Simulation summary

With DFT-r2SCAN, we obtain for neutral interstitial Sc (Sc_i) in Sc2Mn2CSi2 (I4/mmm, No. 139) (35-atom supercell, referenced to the pure elements) (remark: doubtful) a formation energy E_f of 3.78 eV.
Calculations on RuAl5 (I4/mcm, No. 140) with DFT-HSE06 yield a near-Fermi-level density of states (DOS, window half-width ≈ 0.4 eV) of 0.362 states/eV per atom.
Calculations on Sc-site Cr (Cr_Sc) (site 3 of 3) in monoclinic Sc2O3 (substituted fraction x = 1/12) with vdW-DF-cx yield a total spin magnetic moment of the cell of 3 μB and a largest local spin magnetic moment μ_spin of 2.675 μB.
With DFT-PBEsol, we obtain for Cu2GeS3 (100) (Imm2, No. 44) (5.6 Å thin film) a work function Φ of 5.22 eV.
Calculations on an atomically thin sheet of AuInTe2 (Pccm, No. 49) (1-layer slab) with r2SCAN+D3(BJ) yield an energy of cleavage of 0.33 J/m2.
Calculations on the (10-10) surface of Ta2Ni3Ge (P63/mmc) (12.6 Å film) with DFT-PBEsol yield a work function Φ of 4.49 eV.
With DFT-HSE06, we obtain for CaCuBi (10-10) (P63mc, No. 186) (11.9 Å thin film) an ionization energy of 4.06 eV.
Calculations on Ti2MoC3 (001) (Pnma, No. 62) (13.7 Å thin film) with DFT-PBEsol yield a work function Φ of 4.23 eV.